Computed values

Formula  Space group  System  Method  Remark  Result
rhombohedral Ca$_2$In$_3$MnS$_8$  R$\bar{3}$m, No. 166  -  DFT-r2SCAN  -  calculated density 3.629 g cm⁻³; average nearest-neighbor distance 2.580 Å; unit-cell parameter a 7.861 Å; lattice parameter c 18.88 Å; mean bond length between the Ca site and its 4 nearest neighbours 2.669 Å
rhombohedral ScTi$_2$AsO$_6$  R3, No. 146  -  SevenNet-l3i5 (machine-learned potential)  -  volume per atom 12 Å^3/atom
Zr2Fe2GeSb  I-42d  spins ferromagnetic  DFT-PBEsol  -  D(E) averaged from about 0.4 eV below to about 0.4 eV above E$_F$ 1.273 states/eV per atom; spin polarization near the Fermi level -50.94 %; largest atomic spin magnetic moment 1.300 Bohr magnetons
trigonal ordered Si$_{0.5}$Sn$_{0.5}$  P$\bar{3}$m1, No. 164  ε = +2% along [11$\bar{2}$0], all other strain components zero  GW (G0W0 from r2SCAN)  doubtful  calculated minimum vertical band gap 0.552 eV
tetragonal ZrMnRh$_2$  P4/mmm, No. 123  -  HLE17  -  total magnetic moment per atom 0.0 μB per atom
monoclinic Fe$_2$Pt$_4$SeS$_3$  Cm, No. 8  -  r2SCAN+rVV10  -  calculated band-gap energy 0.0 eV
orthorhombic Ge$_2$Si$_2$C  Imm2, No. 44  under 4 GPa  DFT-PBEsol  -  D(E) averaged from about 0.2 eV below to about 0.2 eV above E$_F$ 0.126 states/eV per atom
monoclinic PbHfSiO$_5$  C2/c, No. 15  under biaxial strain of -1.5% in the (100) plane  DFT-r2SCAN  -  volume per atom 13 Å^3/atom
rhombohedral Sc$_4$AgNi$_2$Hg  R$\bar{3}$m, No. 166  -  PET-OMat-S (machine-learned potential)  -  formation energy from the elements -0.4 eV/atom
monoclinic nickelous chloride  P2$_1$/c, No. 14  -  rVV10  doubtful: it relaxed to a cell whose proportions differ from the given one's by over 8%  modulus of rigidity (Hill average) 11.08 GPa; E$_{VRH}$ 29.22 GPa; ν$_{VRH}$ 0.319
monoclinic Al$_6$NPAs$_4$  Pm, No. 6  -  MACE-MPA-0 (machine-learned potential)  -  modulus of rigidity (Hill average) 33.97 GPa; E$_{VRH}$ 89.79 GPa; ν$_{VRH}$ 0.322; longitudinal wave speed c$_L$ in a polycrystal 6.134 km s⁻¹; polycrystalline shear wave velocity 3.145 km s⁻¹; Debye temperature from elastic constants 383.8 K
L12 TiPd3  Pm-3m  +1.2% biaxial strain in the (111) plane  DFT (LDA)  -  total energy per atom referenced to zero strain 5.491 meV/atom; average in-plane stress (tensile positive) 5.062 GPa